First-principles data

When ordered In₀.₅Al₀.₅P₀.₅As₀.₅ (Pmm2) (under uniaxial strain of +1.5% in the [001] direction, other dimensions fixed) is calculated with M05, the calculated band gap Eg is 2.33 eV.
When W4Rh (R-3m) is calculated with r2SCAN+SOC, the cell volume per atom is 15.6 Å^3/atom.
When GaZn₂BaGe (I-4m2) is calculated with DFT-PBEsol, the formation energy is -0.36 eV/atom.
We ran DFT-HSE06 on B₃AlP₃Sb (Cm) and found that its calculated Eg^dir is 1.011 eV.